Computed values

rev-vdW-DF2 predicts that the formation of Mo(PF3)4* and PF3* from Mo(PF3)5* on (10-11)-oriented hexagonal MoSi2 with a terminating Si layer (remark: this method missed its lab check) has an intrinsic activation energy of the surface step, from the adsorbed reactant of 0.77 eV. optB88-vdW//rev-vdW-DF2 predicts that the breakup of a C6 chain into CCCCC and atomic carbon (all adsorbed) on the (10-15) face of ruthenium (chain-C6: a chain of bare carbon atoms) (remark: the same calculation in rev-vdW-DF2 missed its lab check) has an intrinsic activation energy of the surface step, from the adsorbed reactant of 1.18 eV. optB88-vdW//rev-vdW-DF2 gives the reaction RhCl(CO)* → RhCl* + CO* on Al/Rh-terminated RhAl(110) (remark: the same calculation in rev-vdW-DF2 missed its lab check) an intrinsic activation energy of the surface step, from the adsorbed reactant of 0.89 eV. rev-vdW-DF2 predicts that the reaction SiCH3* → CH3* + Si* on Si-terminated PtSi(011) (axes b < a < c) (remark: this method missed its lab check) has an intrinsic activation energy of the surface step, from the adsorbed reactant of 1.45 eV. optB88-vdW//rev-vdW-DF2 gives detachment of CO from surface-bound Rh(CO), with both CO and Rh staying adsorbed, on Rh(111) (remark: the same calculation in rev-vdW-DF2 missed its lab check) an intrinsic activation energy of the surface step, from the adsorbed reactant of 0.34 eV. optB88-vdW//rev-vdW-DF2 gives the elementary step *SiCl2 → *SiCl + *Cl on the Si/Ti-terminated (131) facet of TiSi2 (C54 structure, a < b < c) (remark: the same calculation in rev-vdW-DF2 missed its lab check) an intrinsic activation energy of the surface step, from the adsorbed reactant of 0.01 eV and an apparent activation energy relative to the gas-phase reactant of -3.33 eV. RPBE//rev-vdW-DF2 predicts that the reaction SiF2I* → SiFI* + F* on Si-terminated NbSi2(10-12) has an intrinsic activation energy of the surface step, from the adsorbed reactant of 0.62 eV. rev-vdW-DF2 predicts that the reaction HF* → F* + H* on Mo(110) (remark: this method missed its lab check) has an intrinsic activation energy of the surface step, from the adsorbed reactant of 0.10 eV and an apparent activation energy relative to the gas-phase reactant of -0.21 eV. optB88-vdW//rev-vdW-DF2 predicts that splitting of Ir(CH2CHCH2)3* into co-products Ir(CH2CHCH2)2* and CH2CHCH2* on the (111) face of iridium (remark: the same calculation in rev-vdW-DF2 missed its lab check; only an estimate, as no saddle converged) has an intrinsic activation energy of the surface step, from the adsorbed reactant of 0.25 eV and an apparent activation energy relative to the gas-phase reactant of -1.16 eV. RPBE//rev-vdW-DF2 predicts that the reaction dmap* → CH3N(CH3)CH2C(CH3)O* + H* on Ni/Si-terminated NiSi(111) (dmap: 1-dimethylamino-2-propoxide) has an intrinsic activation energy of the surface step, from the adsorbed reactant of 1.61 eV. RPBE//rev-vdW-DF2 gives the reaction Si2* → 2 Si* on Co/Si-terminated CoSi(100) (remark: the saddle has no imaginary mode on a rigid slab; the top lies below the separated reactants or products) an intrinsic activation energy of the surface step, from the adsorbed reactant of 0.30 eV. RPBE//rev-vdW-DF2 predicts that the H dissociation step AlH(N(CH3)2)(ad) → Al(N(CH3)2)(ad) + H(ad) on the Al/Ir-terminated IrAl(110) slab (remark: a bond is so stretched that an adsorbate may be little more than its pieces) has an intrinsic activation energy of the surface step, from the adsorbed reactant of 0.15 eV.